Calculated properties

- diffusion of the pair of substitutional Cu and a vacancy on Ru sites along the Σ7 (321)[-111] symmetric tilt grain boundary in CsCl-type RuAl: DFT-r2SCAN (remark: not checked against measurements) segregation energy referenced to the identical defect in bulk RuAl (negative values favor segregation) -1.42 eV